Relaxed structures from a DFT study of interstitial H in amorphous Sn-Zn oxide (Sn:Zn = 2:1)

They can include metastable forms and reference structures, such as a clean host or a free molecule. Learned potentials proposed many of the starting structures, and made any amorphous part.

A periodic cell (HO95Sn38Zn19, charge +1), relaxed in r2SCAN:
153
Lattice="12.4927 0 0 0 12.4927 0 0 0 12.4927" pbc="T T T"
Sn 4.126 3.795 0.046
O 4.041 5.816 0.029
O 1.623 10.431 0.024
O 0.329 0.994 0.145
O 11.518 3.613 0.135
Sn 3.797 9.82 0.095
O 9.3 1.722 0.213
O 8.441 4.166 0.235
O 8.182 7.137 0.186
O 10.876 9.284 0.199
O 2.889 2.041 0.253
Sn 0.928 2.881 0.386
O 5.847 3.008 0.415
O 10.523 6.162 0.389
O 5.267 8.292 0.375
Sn 7.802 11.634 0.418
O 0.734 7.352 0.475
O 1.637 4.729 0.897
Sn 2.58 6.883 0.961
O 8.217 9.645 1.084
Zn 12.263 10.402 1.112
Sn 9.831 7.892 1.202
Sn 9.863 3.343 1.442
O 11.027 11.958 1.375
O 3.083 8.669 1.828
O 5.153 10.399 1.844
O 2.419 12.385 1.882
O 3.822 3.504 2.192
Sn 3.564 1.489 2.347
Zn 5.077 8.504 2.349
O 8.205 12.188 2.257
O 1.296 2.452 2.48
O 10.865 1.973 2.55
O 11.272 7.775 2.609
O 8.212 2.869 2.676
O 5.452 0.708 2.775
O 9.888 4.861 2.8
O 8.588 7.726 2.943
O 0.491 10.287 2.899
Sn 2.056 4.364 2.982
O 2.738 6.229 2.953
Zn 8.25 9.918 3.049
Zn 7.346 1.253 3.222
Sn 10.223 12.43 3.153
Zn 2.135 9.188 3.444
O 0.063 4.475 3.49
O 10.066 10.392 3.477
Zn 11.295 5.995 3.568
H 9.252 7.662 3.647
Sn 5.191 11.321 3.575
Zn 1.427 11.966 3.599
Sn 12.258 2.445 3.948
O 5.319 7.585 3.908
Zn 7.063 6.989 4.14
Sn 11.628 9.201 4.052
O 12.015 0.305 4.188
O 3.017 0.842 4.169
Sn 8.692 4.074 4.224
O 6.753 10.075 4.189
O 3.534 10.333 4.285
O 8.899 0.647 4.509
O 7.009 5.126 4.577
Zn 3.944 6.575 4.642
O 2.667 3.77 4.824
O 0.913 8.535 4.812
O 10.992 7.458 5.126
O 10.734 2.767 5.329
O 7.716 2.836 5.487
O 9.809 5.178 5.511
O 8.064 7.958 5.546
O 5.347 11.859 5.489
O 0.889 1.946 5.606
O 1.518 11.479 5.642
O 5.035 2.298 5.742
Sn 3.009 1.93 5.842
O 11.512 10.251 5.79
Zn 0.385 6.952 5.862
Sn 6.015 4.015 6.002
O 4.497 5.269 6.048
O 2.544 6.838 6.043
O 0.473 5.031 6.126
Sn 6.992 9.569 6.154
Sn 3.545 10.977 6.22
Sn 0.053 0.196 6.332
Sn 9.125 1.547 6.337
Sn 9.564 6.964 6.51
Zn 5.916 0.801 6.624
Sn 2.475 4.809 6.615
Zn 0.739 9.738 6.694
O 8.438 10.793 6.702
Sn 11.235 4.15 6.816
O 10.598 0.242 6.899
O 5.1 9.72 6.935
O 3.56 0.33 7.098
O 2.554 9.618 7.389
Sn 10.325 10.485 7.365
O 7.617 0.861 7.476
O 2.884 3.057 7.566
O 9.476 3.196 7.617
O 10.933 5.959 7.695
O 8.219 6.087 7.794
O 0.552 7.827 7.812
Sn 2.57 7.627 7.907
O 10.093 8.46 7.869
O 0.933 0.879 8.034
O 6.354 3.869 7.956
O 7.07 8.699 8.062
O 12.241 11.026 8.068
O 12.256 3.39 8.306
O 2.347 5.648 8.469
Zn 7.981 11.76 8.527
Sn 8.172 4.193 8.833
Zn 2.848 0.926 8.85
O 4.154 7.72 9.028
Sn 5.364 9.366 8.998
O 6.252 11.244 9.119
Sn 11.599 7.147 9.163
O 9.719 11.085 9.162
Sn 8.022 7.478 9.319
Zn 5.382 2.889 9.448
Sn 0.012 12.449 9.515
Zn 2.361 4.116 9.637
O 4.599 1.114 9.729
O 7.295 2.784 10.06
O 9.819 6.953 10.135
Sn 11.698 3.556 10.159
O 7.541 5.625 10.246
O 11.292 1.451 10.349
O 9.774 4.131 10.255
O 11.959 8.804 10.259
O 1.844 0.082 10.359
O 12.271 5.626 10.369
O 6.22 7.96 10.403
O 4.24 10.243 10.447
O 4.067 3.881 10.531
O 8.509 9.083 10.653
Sn 5.327 12.049 10.746
Sn 10.307 10.002 10.832
O 1.092 3.265 10.862
Zn 4.464 7.076 10.983
O 11.819 11.416 11.113
Sn 9.113 5.64 11.546
Zn 0.927 8.754 11.573
O 2.891 8.135 11.683
O 9.332 11.668 11.682
O 6.804 0.605 11.887
O 6.436 10.631 11.875
Sn 7.487 2.51 11.982
Sn 10.848 0.488 12.138
Sn 7.068 8.718 12.111
Zn 12.335 5.796 12.337
O 4.016 11.902 12.328
Sn 2.064 12.434 12.345

A periodic cell (HO95Sn38Zn19, charge +1), relaxed in HSE06:
153
Lattice="12.4927 0 0 0 12.4927 0 0 0 12.4927" pbc="T T T"
O 4.048 5.815 0.031
O 1.617 10.433 0.029
O 0.329 0.995 0.132
Sn 4.102 3.795 0.068
Sn 3.777 9.81 0.098
O 9.315 1.738 0.206
O 11.535 3.649 0.193
O 8.457 4.164 0.233
O 8.17 7.156 0.177
O 10.865 9.296 0.197
O 2.882 2.026 0.257
Sn 0.926 2.873 0.389
O 5.844 3.039 0.382
O 10.493 6.192 0.381
O 5.266 8.315 0.352
Sn 7.829 11.644 0.418
O 0.747 7.287 0.455
O 1.727 4.671 0.887
Sn 2.585 6.858 0.956
O 8.221 9.651 1.085
Zn 12.242 10.421 1.129
Sn 9.808 7.916 1.193
O 11.02 11.99 1.377
Sn 9.864 3.344 1.453
O 3.063 8.643 1.817
O 5.113 10.381 1.861
O 2.408 12.391 1.878
O 3.834 3.459 2.2
Sn 3.567 1.464 2.345
Zn 5.054 8.482 2.332
O 8.216 12.189 2.251
O 1.278 2.45 2.477
O 10.854 1.988 2.575
O 11.244 7.797 2.6
O 8.208 2.881 2.678
O 5.441 0.677 2.773
O 9.885 4.849 2.814
O 2.752 6.192 2.929
O 8.583 7.739 2.938
O 0.475 10.287 2.912
Sn 2.071 4.336 2.974
Zn 8.255 9.942 3.059
Zn 7.35 1.252 3.199
Sn 10.236 12.443 3.163
Zn 2.122 9.191 3.44
O 0.084 4.476 3.487
Zn 11.3 5.998 3.539
O 10.078 10.412 3.482
H 9.254 7.664 3.629
Sn 5.181 11.299 3.578
Zn 1.407 11.981 3.607
O 5.317 7.57 3.89
Sn 12.261 2.458 3.95
Zn 7.061 6.985 4.134
Sn 11.619 9.194 4.057
O 12.013 0.322 4.189
O 3.009 0.859 4.163
Sn 8.676 4.082 4.224
O 6.756 10.09 4.216
O 3.522 10.337 4.294
O 8.914 0.665 4.502
O 7 5.118 4.586
Zn 3.953 6.541 4.63
O 2.668 3.773 4.818
O 0.894 8.517 4.799
O 10.975 7.439 5.108
O 10.758 2.771 5.35
O 7.731 2.845 5.495
O 9.785 5.165 5.528
O 5.302 11.887 5.465
O 0.9 1.944 5.591
O 8.055 7.942 5.557
O 5.046 2.308 5.742
O 1.495 11.485 5.651
Sn 3.02 1.935 5.834
O 11.498 10.207 5.802
Zn 0.375 6.954 5.884
Sn 6.019 4.015 6.017
O 4.498 5.251 6.048
O 2.551 6.826 6.044
O 0.473 5.028 6.134
Sn 7.006 9.551 6.168
Sn 3.54 10.987 6.215
Sn 0.065 0.225 6.341
Sn 9.156 1.564 6.326
Zn 5.982 0.81 6.544
Sn 9.564 6.959 6.507
Sn 2.471 4.806 6.609
Zn 0.744 9.751 6.691
O 8.45 10.761 6.716
Sn 11.23 4.164 6.812
O 10.613 0.241 6.874
O 5.132 9.777 6.951
O 3.509 0.325 7.082
O 2.572 9.603 7.349
O 7.655 0.849 7.438
Sn 10.337 10.478 7.37
O 2.881 3.061 7.532
O 9.477 3.205 7.622
O 10.946 5.975 7.675
O 8.239 6.089 7.811
O 0.568 7.824 7.836
Sn 2.579 7.622 7.891
O 10.104 8.454 7.858
O 0.914 0.888 8.049
O 6.37 3.865 7.959
O 7.062 8.676 8.063
O 12.237 11.037 8.073
O 12.232 3.395 8.297
O 2.368 5.649 8.456
Zn 7.988 11.761 8.517
Sn 8.177 4.196 8.838
Zn 2.86 0.887 8.857
O 4.145 7.753 9.022
Sn 5.375 9.374 8.999
Sn 11.583 7.157 9.154
O 9.728 11.07 9.16
O 6.286 11.226 9.166
Sn 8.019 7.474 9.324
Zn 5.381 2.882 9.485
Sn 0.009 12.451 9.518
O 4.615 1.082 9.742
Zn 2.351 4.149 9.663
O 7.302 2.8 10.076
Sn 11.687 3.561 10.138
O 9.807 6.946 10.125
O 7.546 5.627 10.244
O 9.776 4.14 10.264
O 12.248 5.63 10.343
O 11.937 8.793 10.27
O 1.832 0.073 10.367
O 11.3 1.457 10.356
O 6.232 7.972 10.399
O 4.27 10.236 10.459
O 4.038 3.851 10.559
O 8.521 9.079 10.658
Sn 10.309 10.006 10.831
Sn 5.34 12.035 10.77
O 1.057 3.292 10.874
Zn 4.472 7.105 10.994
O 11.807 11.426 11.103
Sn 9.098 5.649 11.548
Zn 0.918 8.737 11.589
O 2.885 8.139 11.693
O 9.343 11.676 11.681
O 6.816 0.614 11.91
O 6.454 10.65 11.904
Sn 7.489 2.52 11.99
Sn 10.851 0.495 12.132
Sn 7.069 8.738 12.103
Zn 12.29 5.776 12.312
O 4.002 11.875 12.324
Sn 2.062 12.431 12.348

A periodic cell (HO95Sn38Zn19, charge -1), relaxed in r2SCAN:
153
Lattice="12.4927 0 0 0 12.4927 0 0 0 12.4927" pbc="T T T"
Sn 4.077 3.804 0.029
O 1.579 10.425 0.045
O 0.302 0.983 0.148
O 11.494 3.556 0.102
Sn 3.793 9.823 0.129
O 9.301 1.726 0.201
O 8.2 7.128 0.156
O 10.805 9.233 0.239
O 2.868 2.022 0.252
O 8.425 4.157 0.252
Sn 0.914 2.865 0.375
O 5.817 3.056 0.393
O 10.522 6.084 0.411
O 0.684 7.368 0.368
O 5.233 8.267 0.356
Sn 7.793 11.601 0.48
O 1.557 4.713 0.856
Sn 2.504 6.907 0.943
O 8.149 9.678 1.135
Zn 12.215 10.325 1.144
Sn 9.848 7.788 1.303
Sn 9.862 3.327 1.441
O 11.029 11.934 1.384
O 3.04 8.684 1.817
O 5.084 10.331 1.871
O 2.367 12.389 1.914
O 3.777 3.524 2.167
O 8.24 12.3 2.244
Sn 3.524 1.499 2.357
Zn 5.034 8.427 2.351
O 1.29 2.469 2.479
O 10.851 1.953 2.554
O 11.422 7.721 2.601
O 5.42 0.687 2.739
O 8.195 2.87 2.685
O 9.907 4.825 2.807
O 2.499 6.309 2.872
O 8.672 7.703 2.897
O 0.477 10.246 2.92
Sn 2.033 4.415 2.993
Zn 7.319 1.255 3.227
Zn 8.279 9.618 3.166
Sn 10.186 12.384 3.158
O 5.412 7.122 3.541
Zn 2.141 9.131 3.482
O 10.057 10.358 3.467
O 0.045 4.447 3.551
Zn 11.268 5.997 3.617
Sn 5.186 11.284 3.569
Zn 1.377 11.937 3.598
Sn 12.256 2.421 3.939
Zn 7.256 6.965 3.949
Sn 11.599 9.14 4.06
O 11.999 0.293 4.198
O 2.973 0.896 4.182
Sn 8.72 4.049 4.238
O 6.735 10.074 4.204
O 3.569 10.246 4.356
O 8.901 0.633 4.535
O 7.091 5.136 4.664
O 2.719 3.824 4.829
O 0.92 8.559 4.871
Zn 4.468 6.94 5.15
O 11.069 7.413 5.174
O 10.75 2.738 5.348
O 5.237 11.978 5.408
O 7.733 2.799 5.494
O 9.871 5.14 5.507
O 8.135 7.923 5.512
O 0.874 1.961 5.624
O 1.51 11.489 5.631
O 5.038 2.331 5.755
O 11.475 10.226 5.782
Sn 2.999 1.977 5.859
Zn 0.428 6.964 5.883
H 5.516 8.146 5.872
Sn 6.074 4.01 6.03
O 2.693 6.931 6.088
O 0.546 5.066 6.168
O 4.603 5.294 6.209
Sn 6.861 9.38 6.167
Sn 0.047 0.195 6.343
Sn 9.151 1.534 6.349
Sn 3.538 11.029 6.255
Zn 5.982 0.809 6.533
Sn 9.568 6.933 6.485
Sn 2.568 4.894 6.6
Zn 0.737 9.738 6.656
O 8.356 10.641 6.739
Sn 11.287 4.144 6.807
O 10.591 0.212 6.912
O 3.492 0.386 7.114
O 5.151 10.166 7.203
O 2.538 9.64 7.391
Sn 10.282 10.428 7.352
O 7.632 0.818 7.454
O 2.874 3.125 7.569
O 9.497 3.178 7.626
O 10.926 5.924 7.704
O 8.226 6.054 7.805
O 0.55 7.819 7.843
O 10.104 8.412 7.88
O 6.39 3.795 7.98
Sn 2.563 7.672 7.971
O 12.229 10.999 8.047
O 0.903 0.863 8.06
O 6.991 8.632 8.105
O 12.263 3.364 8.311
O 2.379 5.678 8.483
Zn 7.965 11.696 8.482
Zn 2.834 0.85 8.898
Sn 8.19 4.162 8.85
O 4.156 7.789 9.069
Sn 5.379 9.436 9.097
Sn 11.568 7.14 9.158
O 9.734 11.056 9.162
Sn 7.98 7.444 9.341
O 6.39 11.225 9.371
Zn 5.389 2.853 9.472
Sn 12.458 12.4 9.512
Zn 2.351 4.053 9.553
O 4.585 1.085 9.768
O 7.305 2.741 10.086
O 9.793 6.939 10.143
Sn 11.688 3.528 10.162
O 11.268 1.417 10.348
O 9.767 4.11 10.269
O 7.524 5.585 10.255
O 11.918 8.799 10.259
O 1.8 0.033 10.376
O 12.238 5.601 10.354
O 4.039 3.838 10.513
O 6.215 7.954 10.454
O 4.204 10.299 10.499
O 8.469 9.082 10.657
O 1.087 3.232 10.838
Sn 5.329 12.072 10.849
Sn 10.264 9.972 10.864
Zn 4.455 7.11 11.021
O 11.787 11.384 11.129
Zn 0.919 8.789 11.527
Sn 9.102 5.628 11.558
O 2.867 8.174 11.673
O 9.297 11.654 11.698
O 6.78 0.609 11.996
Sn 7.47 2.504 12.015
O 6.362 10.625 11.99
Sn 10.825 0.463 12.149
Sn 7.066 8.713 12.167
Zn 12.333 5.761 12.32
O 3.979 11.921 12.399
Sn 2.022 12.409 12.371
O 3.952 5.816 12.485

A periodic cell (HO95Sn38Zn19, charge -1), relaxed in HSE06:
153
Lattice="12.4927 0 0 0 12.4927 0 0 0 12.4927" pbc="T T T"
O 4.052 5.858 0.013
O 1.562 10.422 0.05
O 0.291 0.979 0.131
Sn 3.995 3.836 0.081
O 8.165 7.159 0.146
Sn 3.762 9.814 0.135
O 9.335 1.773 0.179
O 11.563 3.672 0.219
O 10.802 9.247 0.234
O 2.862 1.953 0.268
O 5.771 3.1 0.329
O 8.432 4.166 0.266
O 0.72 7.217 0.332
O 5.234 8.319 0.333
Sn 0.927 2.84 0.366
O 10.461 6.135 0.402
Sn 7.82 11.626 0.479
O 1.898 4.548 0.766
Sn 2.545 6.865 0.921
O 8.159 9.7 1.121
Zn 12.195 10.36 1.163
Sn 9.806 7.833 1.293
O 11.019 11.966 1.381
Sn 9.872 3.341 1.455
O 3.016 8.647 1.806
O 5.035 10.318 1.895
O 2.355 12.365 1.92
O 3.839 3.426 2.228
O 8.269 12.316 2.234
Sn 3.547 1.435 2.35
Zn 5.018 8.404 2.324
O 1.277 2.46 2.468
O 10.844 1.971 2.572
O 11.387 7.753 2.58
O 5.427 0.637 2.749
O 8.195 2.885 2.685
O 9.913 4.818 2.829
O 2.508 6.237 2.821
O 8.638 7.734 2.877
O 0.461 10.246 2.936
Sn 2.102 4.346 2.988
Zn 7.332 1.255 3.218
Zn 8.287 9.652 3.17
Sn 10.201 12.404 3.166
O 0.096 4.45 3.508
Zn 2.128 9.137 3.475
O 10.073 10.381 3.47
Zn 11.305 6.003 3.559
O 5.407 7.144 3.557
Sn 5.178 11.253 3.588
Zn 1.362 11.947 3.615
Sn 12.264 2.44 3.932
Zn 7.249 6.967 3.953
Sn 11.591 9.132 4.063
O 11.998 0.313 4.196
O 2.977 0.899 4.18
Sn 8.697 4.063 4.236
O 6.741 10.087 4.226
O 3.552 10.25 4.374
O 8.919 0.653 4.531
O 7.068 5.125 4.668
O 2.726 3.816 4.841
O 0.904 8.546 4.862
O 11.058 7.384 5.146
Zn 4.476 6.914 5.163
O 10.777 2.746 5.358
O 5.212 11.977 5.409
O 7.747 2.812 5.502
O 9.831 5.125 5.528
O 8.136 7.914 5.522
O 0.89 1.958 5.601
O 1.486 11.497 5.65
O 5.051 2.328 5.771
O 11.454 10.18 5.794
Sn 3.014 1.973 5.854
Zn 0.412 6.966 5.902
H 5.535 8.152 5.888
Sn 6.074 4.003 6.051
O 2.695 6.916 6.096
O 0.542 5.061 6.159
O 4.598 5.272 6.217
Sn 6.869 9.37 6.177
Sn 0.056 0.232 6.349
Sn 9.172 1.55 6.344
Sn 3.534 11.028 6.262
Zn 6.018 0.8 6.499
Sn 9.568 6.929 6.478
Sn 2.558 4.885 6.6
Zn 0.735 9.753 6.65
O 8.364 10.617 6.75
Sn 11.276 4.162 6.785
O 10.606 0.22 6.887
O 3.455 0.375 7.108
O 5.155 10.17 7.203
O 7.663 0.807 7.425
O 2.542 9.629 7.372
Sn 10.287 10.425 7.357
O 2.865 3.123 7.545
O 9.495 3.185 7.636
O 10.938 5.939 7.677
O 8.244 6.061 7.821
O 0.558 7.816 7.861
O 10.118 8.406 7.868
O 6.399 3.798 7.991
Sn 2.564 7.667 7.96
O 0.889 0.868 8.072
O 6.988 8.632 8.11
O 12.215 11.009 8.055
O 12.238 3.357 8.271
O 2.382 5.68 8.471
Zn 7.962 11.693 8.479
Zn 2.849 0.825 8.911
Sn 8.189 4.166 8.857
Sn 11.541 7.155 9.139
O 4.14 7.816 9.068
Sn 5.378 9.446 9.09
O 9.733 11.041 9.158
Sn 7.975 7.448 9.339
O 6.392 11.224 9.386
Zn 5.372 2.877 9.549
Sn 12.461 12.401 9.514
Zn 2.329 4.079 9.572
O 4.598 1.068 9.79
O 7.301 2.775 10.115
Sn 11.667 3.527 10.102
O 9.773 6.928 10.132
O 7.515 5.594 10.247
O 11.272 1.425 10.346
O 9.764 4.118 10.288
O 12.207 5.595 10.293
O 11.897 8.778 10.28
O 1.79 0.025 10.386
O 6.226 7.979 10.444
O 4.233 10.293 10.512
O 3.974 3.822 10.562
O 8.485 9.082 10.659
O 1.027 3.24 10.834
Sn 10.267 9.979 10.86
Sn 5.338 12.065 10.87
Zn 4.472 7.136 11.021
O 11.77 11.396 11.114
Sn 9.057 5.648 11.563
Zn 0.899 8.742 11.567
O 2.856 8.178 11.683
O 9.304 11.669 11.692
O 6.792 0.633 12.022
Sn 7.45 2.534 12.04
O 6.39 10.663 12.006
Sn 10.82 0.47 12.138
Sn 7.063 8.753 12.15
Zn 12.223 5.736 12.249
O 3.965 11.885 12.397
Sn 2.021 12.406 12.378

A periodic cell (HO95Sn38Zn19, charge +1), relaxed in r2SCAN:
153
Lattice="12.4927 0 0 0 12.4927 0 0 0 12.4927" pbc="T T T"
O 1.6 10.429 0.033
O 0.308 1.019 0.14
Sn 4.071 3.835 0.098
O 4.126 5.866 0.072
Sn 3.752 9.828 0.11
O 9.334 1.784 0.164
O 11.568 3.752 0.21
O 8.445 4.205 0.243
O 7.926 6.989 0.162
O 2.891 2.016 0.266
O 10.421 6.285 0.332
O 10.872 9.284 0.268
Sn 0.938 2.89 0.389
O 5.842 3.11 0.402
O 5.24 8.331 0.379
Sn 7.784 11.656 0.447
O 0.739 7.243 0.463
H 7.456 6.478 0.837
O 1.87 4.643 0.861
Sn 2.599 6.864 0.978
O 8.177 9.667 1.056
Zn 12.272 10.416 1.149
Sn 9.884 7.917 1.364
O 11.042 11.965 1.377
Sn 9.873 3.348 1.451
O 3.062 8.665 1.845
O 5.137 10.412 1.855
O 2.398 12.371 1.892
O 8.242 12.287 2.233
O 3.869 3.457 2.254
Sn 3.57 1.458 2.356
Zn 5.065 8.529 2.377
O 10.863 1.965 2.538
O 1.302 2.444 2.479
O 11.41 7.747 2.649
O 8.207 2.89 2.665
O 5.467 0.699 2.788
O 9.901 4.872 2.787
O 8.531 7.694 2.798
O 0.49 10.287 2.933
Sn 2.096 4.339 3.004
O 2.759 6.211 2.967
Zn 8.268 9.653 3.099
Sn 10.197 12.394 3.149
Zn 7.352 1.274 3.247
O 10.058 10.347 3.438
O 0.085 4.472 3.473
Zn 2.133 9.196 3.473
Zn 11.278 5.998 3.638
Sn 5.218 11.32 3.597
Zn 1.419 11.963 3.616
Sn 12.256 2.44 3.93
O 5.397 7.539 3.873
Zn 7.205 7.002 4.046
Sn 11.623 9.191 4.093
O 11.996 0.3 4.189
O 3.021 0.82 4.182
Sn 8.698 4.087 4.215
O 6.784 10.1 4.194
O 3.559 10.32 4.305
O 8.904 0.637 4.523
O 7.028 5.144 4.582
Zn 4.007 6.592 4.658
O 2.68 3.756 4.848
O 0.933 8.585 4.876
O 11.052 7.471 5.191
O 10.735 2.77 5.314
O 7.724 2.835 5.473
O 9.844 5.195 5.473
O 8.069 7.986 5.549
O 5.365 11.847 5.519
O 0.886 1.938 5.597
O 5.037 2.294 5.74
O 1.519 11.482 5.659
O 11.494 10.302 5.8
Sn 3.008 1.922 5.85
Zn 0.416 6.966 5.877
Sn 6.021 4.013 5.983
O 0.496 5.043 6.12
O 4.508 5.268 6.055
O 2.576 6.849 6.051
Sn 6.994 9.58 6.157
Sn 3.55 10.976 6.233
Sn 0.033 0.195 6.315
Sn 9.128 1.542 6.338
Sn 9.56 6.972 6.485
Zn 5.91 0.807 6.65
Sn 2.493 4.814 6.622
Zn 0.742 9.756 6.706
O 8.44 10.805 6.719
Sn 11.25 4.159 6.783
O 10.599 0.251 6.945
O 5.098 9.693 6.935
O 3.572 0.331 7.111
O 2.56 9.636 7.424
Sn 10.318 10.473 7.397
O 7.621 0.877 7.491
O 2.88 3.053 7.579
O 9.483 3.204 7.594
O 10.919 5.945 7.684
O 8.199 6.08 7.761
O 0.559 7.835 7.834
O 6.335 3.852 7.944
Sn 2.575 7.636 7.915
O 10.106 8.446 7.875
O 0.927 0.839 8.027
O 7.087 8.742 8.094
O 12.22 10.975 8.117
O 12.274 3.364 8.254
O 2.344 5.652 8.474
Zn 7.964 11.762 8.531
Sn 8.154 4.167 8.795
Zn 2.832 0.936 8.852
O 4.155 7.723 9.042
Sn 5.348 9.384 9
Sn 11.579 7.156 9.136
O 6.215 11.275 9.107
O 9.668 11.023 9.2
Sn 7.985 7.452 9.304
Zn 5.357 2.923 9.487
Sn 0.007 12.424 9.518
Zn 2.364 4.119 9.64
O 4.571 1.142 9.75
O 7.28 2.787 10.063
Sn 11.711 3.533 10.097
O 9.787 6.905 10.079
O 9.776 4.064 10.235
O 7.533 5.591 10.218
O 11.296 1.442 10.339
O 12.213 5.609 10.348
O 11.918 8.765 10.313
O 1.833 0.08 10.368
O 6.212 7.973 10.406
O 4.23 10.249 10.459
O 4.039 3.911 10.572
O 8.541 8.968 10.76
Sn 5.301 12.074 10.752
O 1.078 3.263 10.855
Sn 10.293 9.988 10.889
Zn 4.451 7.087 10.989
O 11.803 11.407 11.126
Sn 9.142 5.584 11.465
Zn 0.901 8.713 11.609
O 2.864 8.135 11.698
O 9.313 11.672 11.7
O 6.436 10.688 11.841
O 6.778 0.641 11.931
Sn 7.467 2.539 11.993
Sn 10.837 0.484 12.138
Sn 7.015 8.787 12.106
Zn 12.236 5.782 12.315
O 3.995 11.902 12.337
Sn 2.047 12.447 12.356

A periodic cell (HO95Sn38Zn19, charge +1), relaxed in HSE06:
153
Lattice="12.4927 0 0 0 12.4927 0 0 0 12.4927" pbc="T T T"
O 1.598 10.435 0.042
O 0.31 1.018 0.128
Sn 4.057 3.826 0.106
O 4.103 5.857 0.061
O 7.914 7.001 0.147
Sn 3.741 9.822 0.117
O 9.341 1.789 0.166
O 8.463 4.198 0.237
O 2.881 2.005 0.268
O 11.57 3.756 0.256
O 10.398 6.304 0.328
O 10.856 9.294 0.27
Sn 0.932 2.882 0.393
O 5.843 3.136 0.37
O 0.751 7.21 0.446
O 5.243 8.345 0.359
Sn 7.81 11.666 0.443
H 7.444 6.497 0.823
O 1.891 4.609 0.861
Sn 2.598 6.85 0.973
O 8.177 9.677 1.046
Zn 12.254 10.434 1.165
Sn 9.873 7.931 1.359
O 11.035 11.995 1.381
Sn 9.871 3.345 1.462
O 3.048 8.642 1.837
O 5.097 10.394 1.871
O 2.39 12.382 1.887
O 3.864 3.424 2.245
O 8.252 12.28 2.228
Sn 3.572 1.44 2.352
Zn 5.047 8.505 2.36
O 1.28 2.448 2.474
O 10.849 1.979 2.567
O 11.386 7.761 2.647
O 8.202 2.901 2.669
O 5.452 0.67 2.783
O 9.898 4.857 2.802
O 8.516 7.716 2.775
O 2.764 6.179 2.941
O 0.476 10.286 2.945
Sn 2.097 4.318 2.996
Zn 8.271 9.678 3.101
Zn 7.356 1.269 3.219
Sn 10.206 12.404 3.159
O 10.07 10.362 3.444
O 0.099 4.469 3.487
Zn 2.122 9.201 3.471
Zn 11.279 5.997 3.625
Sn 5.208 11.299 3.597
Zn 1.399 11.979 3.619
Sn 12.256 2.45 3.936
O 5.394 7.523 3.857
Zn 7.203 7.002 4.04
Sn 11.617 9.182 4.098
O 11.992 0.315 4.191
O 3.011 0.844 4.173
Sn 8.684 4.094 4.217
O 6.782 10.106 4.221
O 3.547 10.328 4.313
O 8.918 0.656 4.517
O 7.021 5.137 4.589
Zn 4.015 6.556 4.643
O 2.681 3.764 4.839
O 0.918 8.571 4.868
O 11.043 7.45 5.178
O 10.762 2.77 5.342
O 7.742 2.848 5.485
O 9.825 5.181 5.489
O 5.319 11.882 5.488
O 0.898 1.938 5.581
O 8.069 7.967 5.557
O 5.049 2.307 5.737
O 1.498 11.491 5.664
Sn 3.022 1.931 5.84
O 11.48 10.258 5.81
Zn 0.407 6.97 5.904
Sn 6.028 4.016 5.996
O 0.496 5.042 6.135
O 4.51 5.25 6.054
O 2.582 6.837 6.052
Sn 7.012 9.556 6.17
Sn 3.546 10.989 6.225
Sn 0.048 0.228 6.323
Sn 9.163 1.558 6.327
Sn 9.566 6.965 6.488
Zn 5.981 0.82 6.563
Sn 2.491 4.812 6.615
Zn 0.748 9.769 6.695
O 8.453 10.767 6.736
Sn 11.248 4.171 6.787
O 10.616 0.25 6.919
O 5.134 9.757 6.949
O 3.52 0.329 7.092
O 2.579 9.62 7.381
Sn 10.333 10.462 7.404
O 7.661 0.863 7.451
O 2.879 3.058 7.542
O 9.485 3.212 7.603
O 10.932 5.958 7.675
O 8.222 6.08 7.779
O 6.354 3.849 7.945
Sn 2.584 7.632 7.899
O 0.576 7.829 7.863
O 10.118 8.438 7.867
O 0.906 0.849 8.043
O 7.074 8.705 8.088
O 12.219 10.984 8.121
O 12.252 3.373 8.256
O 2.371 5.655 8.462
Zn 7.977 11.763 8.521
Sn 8.159 4.169 8.799
Zn 2.841 0.894 8.856
O 4.147 7.755 9.034
Sn 5.361 9.39 8.999
Sn 11.569 7.162 9.137
O 9.684 11.01 9.198
O 6.26 11.25 9.158
Sn 7.983 7.446 9.311
Zn 5.36 2.907 9.512
Sn 0.002 12.422 9.522
Zn 2.355 4.152 9.663
O 4.588 1.105 9.756
O 7.289 2.802 10.076
Sn 11.702 3.537 10.088
O 9.778 6.905 10.077
O 9.779 4.075 10.241
O 7.542 5.592 10.216
O 11.305 1.445 10.347
O 12.189 5.614 10.338
O 11.899 8.757 10.324
O 1.819 0.07 10.375
O 6.223 7.983 10.403
O 4.258 10.243 10.464
O 4.017 3.873 10.589
O 8.546 8.973 10.759
Sn 5.314 12.056 10.77
O 1.047 3.293 10.871
Sn 10.293 9.991 10.889
Zn 4.455 7.12 10.999
O 11.792 11.415 11.12
Sn 9.136 5.588 11.466
Zn 0.898 8.71 11.618
O 2.863 8.146 11.709
O 9.325 11.679 11.699
O 6.793 0.649 11.945
O 6.441 10.703 11.878
Sn 7.472 2.545 11.998
Sn 10.841 0.491 12.134
Sn 7.018 8.805 12.098
Zn 12.21 5.771 12.311
O 3.983 11.878 12.331
Sn 2.047 12.445 12.357
